First-principles data

TM gives the (010) facet of InGaAlSb3 in Amm2 (8.7 Å thick film) a density of states within about 0.2 eV of the Fermi level of 0.328 states/eV per atom.
HISS predicts that the (010) facet of Mg8Ag2In in Imm2 (7.1 Å thick film) has a density of states within about 0.2 eV of the Fermi level of 0.281 states/eV per atom.
SG4 predicts that the (101) surface of Li2CuSn2 in I41/amd (8.6 Å film) has a density of states within about 0.2 eV of the Fermi level of 0.338 states/eV per atom.
PBEsol gives a neutral Pd-on-Ag antisite in La2Pd3AgP4 in P-4m2 (40-atom cell) a density of states within about 0.4 eV of the Fermi level of 0.333 states/eV per atom.